DFT results

Formula & Space group & Case & Functional & Remark & Result \\
\hline
orthorhombic Ti$_2$Cu$_3$Al & No. 65 & (010) surface, film 12.7 angstroms in thickness & GGA-PBEsol & - & density of states N(E) averaged over approximately E$_F$ ± 0.2 eV 0.865 states/eV per atom; electron spin polarization in an energy window around E$_F$ 6.62 %; largest on-site spin moment 0.498 Bohr magnetons \\
Ir8Cu & I4/mmm & (100) surface, 8.1 Å film & r²SCAN+SOC & - & density of states N(E) averaged over approximately E$_F$ ± 0.2 eV 1.189 states/eV per atom \\
HgTl & - & (110)-oriented slab, t ≈ 11 Å, outermost Hg atoms replaced with Mg & PBEsol+D3(BJ) & doubtful & density of states N(E) averaged over approximately E$_F$ ± 0.2 eV 0.472 states/eV per atom \\
monoclinic ScGeTe$_3$ & No. 11 & - & HSE06 hybrid DFT & - & density of states N(E) averaged over approximately E$_F$ ± 0.2 eV 0.312 states/eV per atom \\
hexagonal ZrOsAs & No. 189 & (10$\bar{1}$0) surface, film 22.7 angstroms in thickness & rev-vdW-DF2 & - & density of states N(E) averaged over approximately E$_F$ ± 0.2 eV 0.536 states/eV per atom \\
tetragonal SrPd$_4$Si$_4$ & No. 87 & (100) surface, film 8.3 angstroms in thickness & r2SCAN meta-GGA & - & density of states N(E) averaged over approximately E$_F$ ± 0.2 eV 0.255 states/eV per atom \\
monoclinic PtPd$_8$Zn$_2$ & No. 12 & (100) surface, film 13.4 angstroms in thickness & DFT-LDA & - & density of states N(E) averaged over approximately E$_F$ ± 0.2 eV 1.182 states/eV per atom \\
orthorhombic HfPd$_6$Zn$_5$ & No. 65 & (010) surface, film 6.0 angstroms in thickness & rev-vdW-DF2 & - & density of states N(E) averaged over approximately E$_F$ ± 0.2 eV 0.624 states/eV per atom \\
orthorhombic Nb$_5$Cr & No. 65 & - & r²SCAN+rVV10 & - & density of states N(E) averaged over approximately E$_F$ ± 0.2 eV 1.220 states/eV per atom \\
tetragonal Hf$_3$RuPd$_2$ & No. 123 & (110) surface, film 6.8 angstroms in thickness & HSE06 hybrid DFT & - & density of states N(E) averaged over approximately E$_F$ ± 0.2 eV 0.543 states/eV per atom \\
monoclinic SrCu$_2$In$_5$ & No. 12 & - & HSE06 hybrid DFT & - & density of states N(E) averaged over approximately E$_F$ ± 0.2 eV 0.260 states/eV per atom \\
tetragonal ZrAg$_4$ & No. 87 & (110) surface, film 4.6 angstroms in thickness & DFT-LDA & - & density of states N(E) averaged over approximately E$_F$ ± 0.2 eV 0.708 states/eV per atom \\
tetragonal Pd$_5$Cu$_4$ & No. 139 & (101) surface, film 10.1 angstroms in thickness & WC & - & density of states N(E) averaged over approximately E$_F$ ± 0.2 eV 0.975 states/eV per atom \\
tetragonal MgNiP & No. 129 & (100) surface, film 9.4 angstroms in thickness & r²SCAN+rVV10 & - & density of states N(E) averaged over approximately E$_F$ ± 0.2 eV 0.589 states/eV per atom \\
WRuGe2 & Fm-3m & (110) surface, 8.6 Å film & r2SCAN meta-GGA & - & density of states N(E) averaged over approximately E$_F$ ± 0.2 eV 0.800 states/eV per atom \\
tetragonal Zr$_3$Ti$_2$Zn & No. 123 & (110) surface, film 4.3 angstroms in thickness & EV93 & - & density of states N(E) averaged over approximately E$_F$ ± 0.2 eV 1.070 states/eV per atom \\
TiRu$_2$Ge & - & (110)-oriented slab, t ≈ 8 Å, outermost Ge atoms replaced with Si & WC & - & density of states N(E) averaged over approximately E$_F$ ± 0.2 eV 0.524 states/eV per atom \\
trigonal Hf$_3$ZrBi$_2$As$_2$ & No. 156 & - & HSE06 hybrid DFT & - & density of states N(E) averaged over approximately E$_F$ ± 0.2 eV 0.201 states/eV per atom \\
Co7Ga3 & C2/m & (010) surface, 8.1 Å film & HSE06 hybrid DFT & doubtful: the cells may be in different spin or electronic states, so their differences needn't come from the stated change & density of states N(E) averaged over approximately E$_F$ ± 0.2 eV 0.213 states/eV per atom; electron spin polarization in an energy window around E$_F$ 29.01 %; largest on-site spin moment 2.274 Bohr magnetons \\
orthorhombic lanthanum cobaltite & No. 62 & (100) surface, film 8.0 angstroms in thickness & r2SCAN meta-GGA & - & density of states N(E) averaged over approximately E$_F$ ± 0.2 eV 0.226 states/eV per atom; electron spin polarization in an energy window around E$_F$ -56.27 %; largest on-site spin moment 2.202 Bohr magnetons \\
tetragonal Ca$_5$PdAu$_4$ & No. 123 & (110) surface, film 10.0 angstroms in thickness & DFT-LDA & - & density of states N(E) averaged over approximately E$_F$ ± 0.2 eV 0.564 states/eV per atom \\
orthorhombic FePd$_3$Cu & No. 63 & (001) surface, film 5.8 angstroms in thickness & DFT-LDA & - & density of states N(E) averaged over approximately E$_F$ ± 0.2 eV 0.902 states/eV per atom; electron spin polarization in an energy window around E$_F$ -66.36 %; largest on-site spin moment 3.217 Bohr magnetons \\
rhombohedral SrCa$_2$Zn$_2$Ga$_2$ & No. 166 & (11$\bar{2}$0) surface, film 11.2 angstroms in thickness & HSE12 & - & density of states N(E) averaged over approximately E$_F$ ± 0.2 eV 0.339 states/eV per atom \\
WMoRu6 & P-3m1 & (10-10) surface, 9.4 Å film & GGA-PBEsol & - & density of states N(E) averaged over approximately E$_F$ ± 0.2 eV 0.932 states/eV per atom \\
cubic PtGaGe & No. 216 & - & DFT-LDA & - & density of states N(E) averaged over approximately E$_F$ ± 0.2 eV 0.330 states/eV per atom; mean magnitude of the group velocity on the Fermi surface 9.161 10⁵ m/s \\
Sr$_2$Ag & - & (101)-oriented slab, t ≈ 10 Å, outermost Sr atoms replaced with In & GGA-PBEsol & doubtful & density of states N(E) averaged over approximately E$_F$ ± 0.2 eV 0.791 states/eV per atom \\
tetragonal V$_5$Cr$_4$Ni & No. 123 & - & HISS & - & density of states N(E) averaged over approximately E$_F$ ± 0.2 eV 0.551 states/eV per atom \\
CsCl-type ScZn & - & - & DFT-LDA & - & density of states N(E) averaged over approximately E$_F$ ± 0.2 eV 1.001 states/eV per atom; mean magnitude of the group velocity on the Fermi surface 3.251 10⁵ m/s \\
tetragonal YRh$_4$Ge$_2$ & No. 136 & (001) surface, film 3.8 angstroms in thickness & GGA-PBEsol & - & density of states N(E) averaged over approximately E$_F$ ± 0.2 eV 0.726 states/eV per atom \\
VO & P4/nmm & - & mBEEF & - & density of states N(E) averaged over approximately E$_F$ ± 0.2 eV 0.648 states/eV per atom; mean magnitude of the group velocity on the Fermi surface 3.849 10⁵ m/s \\
LaYSeS & R3m & (11-20) surface, 8.0 Å film & HSE06 hybrid DFT & - & density of states N(E) averaged over approximately E$_F$ ± 0.2 eV 0.454 states/eV per atom \\
Ca$_2$PtAs$_2$ & - & (001)-oriented slab, film thickness ~10 Å, plane indexed on the ordered lattice & r2SCAN meta-GGA & - & density of states N(E) averaged over approximately E$_F$ ± 0.2 eV 0.509 states/eV per atom \\